amorphous InGaZnO4 of low density (5.53 g/cm³), Zn atom (neighbours O at 1.89, 1.99, 2.03 and 2.12 Å; nearest metal Ga at 2.61 Å; 2.71 Å from the defect) at interstitial H (charge 0; as H on metal; nearest metals Zn at 1.7 Å, In at 2.4 Å, Zn at 2.7 Å, Zn at 3.0 Å and Zn at 3.8 Å) / LAK on r2SCAN geometries (remark: a learned potential made the glass; the structure isn't a minimum in HSE06; this form is never the stable one in HSE06) / s-orbital spin population in the atom's PAW sphere: -0.003 electrons / p contribution to the atom's net spin in its projector augmented-wave (PAW) sphere: -0.003 electrons / d-orbital spin population in the atom's PAW sphere: 0.003 electrons
clean m-HfO2(-111), B atom (in B2H6; bonded to 3 H, and to O of the surface) of reacted B2H6 (rearranged), at a coverage of 0.76/nm² / PBEsol ΔSCF on r2SCAN+rVV10 geometries (remark: not checked against measurements; other products may be lower) / ΔBE(B 1s) vs. B bonded to 4 H and B in B2H6(g): -1.18 eV
Langmuir–Hinshelwood step HCOOH* + F* → HCOO* + HF* on the (110) surface of Mo precovered with 10.7 F per nm², supercell area of 1.12 nm² / optB88-vdW//rev-vdW-DF2 (remark: the same calculation in rev-vdW-DF2 missed its lab check on clean surfaces' barriers; an adsorbed state may be short-lived; the layer rearranges into a higher form than its reference, and a lower one may exist; the layer has a lower arrangement that the search missed) / reverse activation barrier from the separately adsorbed products: 0.37 eV
CHCCHCO on Ru(10-11) / rev-vdW-DF2 (remark: this method missed its lab check) / chemisorption or physisorption energy (negative if bound): -5.24 eV / formation energy referenced to gas-phase CH4, H2O and H2: 3.34 eV
(010)-oriented β-Ga2O3 with a hydroxylated surface, 5.8 terminal and 5.8 bridge-bonded OH per nm², reaction O-H* + (O)2GaMe* → (O)3Ga* + CH4 (later ligand exchange; following O-H* + GaMe3 → O-GaMe2* + CH4 and then O-H* + O-GaMe2* → (O)2GaMe* + CH4; the grafted Ga is bonded to two O and two OH of the surface), 1.37 nm² supercell / transition-state theory on RPBE//r2SCAN+rVV10 (remark: r2SCAN+rVV10 missed its lab check on barriers) / decadic logarithm of the kinetic constant for passing over the barrier, k in s⁻¹, at 100 °C: -5.9 / decadic logarithm of the kinetic constant for passing over the barrier, k in s⁻¹, at 200 °C: -2.0 / decadic logarithm of the kinetic constant for passing over the barrier, k in s⁻¹, at 300 °C: 0.6 / decadic logarithm of the kinetic constant for passing over the barrier, k in s⁻¹, at 400 °C: 2.4
near-interfacial regular In-O bond in model 2 of the amorphous SiO2/InGaZnO4 stack, both layers being amorphous, 0.4 Å into the amorphous SiO2 from interface 1, total charge 0, reaction: among the atoms of In-O + HCl, a step that breaks In-O, In-O and In-O and forms In-O, In-O, In-Cl and Zn-O / HSE (remark: one path at one site in one model; a more direct path may be much lower; an end point may not be fully relaxed; may include a change elsewhere in the stack; more than one step, with one saddle converged; not checked against measurements) / apparent reaction barrier measured from the isolated neutral site and gaseous HCl: 1.67 eV
a single W adatom on α-cristobalite SiO2(101) with 4.9 Si-CH3 per nm², unreacted with the surface / GGA-PBEsol (remark: the same calculation in r2SCAN+rVV10 missed its lab check; rests on an intact structure that is metastable against reacting with the surface) / atomic binding energy to the surface, referenced to the atom in vacuum (positive if bound): 0.22 eV
gaseous Ga(NEt2)2, name: bis(diethylamido)gallium / ωB97M-V//ωB97X-D3(BJ) / hole-orbital RMS radius (vertical ionisation): 2.1 angstrom
extra Sr atom in fluorosilicate glass (SiOF) with 7% F, Fermi level at the middle of the band gap / r2SCAN+rVV10 on r2SCAN geometries (remark: not checked against measurements; the glass is a bond-switching model) / ground-state charge state: 2 e
gas-phase reaction BMe2(NiPr2) → BMe2(NHiPr) + propene / PBE0-D3(BJ) (remark: not checked against measurements) / ΔH_rxn at 298 K: 56.0 kJ mol⁻¹ / reaction entropy ΔS_r (298 K, 1 bar): 201 J/(mol K)
an isolated pair of neutral H and Cs atoms, lowest electronic state found, positive if the Cs end is positive / scalar-relativistic r2SCAN / dipole moment at a separation of 0.6 Å: 3.87 D / dipole moment at a separation of 0.7 Å: 3.97 D / dipole moment at a separation of 0.8 Å: 2.39 D / dipole moment at a separation of 0.9 Å: 0.54 D / dipole moment at a separation of 1 Å: 0.98 D / dipole moment at a separation of 1.1 Å: 1.26 D
Y-Pd-In compound YPdIn in P-62m, r2SCAN-relaxed structure / GGA-PBEsol / average Fermi velocity: 4.30 ×10⁵ m/s
4H-SiC in P63mc, interstitial Mo, 4H polytype, neutral, 1e20 defects/cm³, averaged over directions / r2SCAN + T-matrix and Boltzmann transport (remark: this method missed its lab check) / lattice thermal conductivity κ_L at 300 K for a boundary mean free path of 20 nm: 20.3 W/m·K / lattice thermal conductivity κ_L at 300 K for a boundary mean free path of 100 nm: 37.4 W/m·K / lattice thermal conductivity κ_L at 300 K for a boundary mean free path of 1000 nm: 64.0 W/m·K
isolated slab with 8 metal-atom layers built from bulk P42/nmc ZrO2 in the (100) orientation, planes indexed using lattice constants 3.6, 3.6, 5.2 Å, after adsorption of 3 NH3 on each face of the 37 Å² cell / r2SCAN+rVV10 (remark: not checked against measurements) / avg. Bader charge of surface O (CN = 3): -1.32 e / average metal–OH bond length of surface μ_3-OH: 2.43 angstrom / average Bader charge per surface OH group with 3 cation neighbors: -0.73 e / average metal–OH bond length of surface μ_2-OH: 2.30 angstrom / average Bader charge per surface OH group with 2 cation neighbors: -0.72 e
wurtzite BeO in P63mc, B on Be's site, charge +1, no free-carrier scattering, 1e20 defects/cm³, averaged over directions / r2SCAN + T-matrix and Boltzmann transport (remark: this method missed its lab check on dopants that give free carriers) / κ_lat at 300 K with the defects modeled as pure mass disorder: 350 W/m·K
diamond cubic silicon in Fd-3m, complex of a nitrogen interstitial and substitutional selenium, charge +1, Cs symmetry, local vibrational mode: the highest of 3 / HSE06 at r2SCAN's lattice / vibrational wavenumber in the harmonic approximation using a cell with 64 sites and a single k point: 1061 cm-1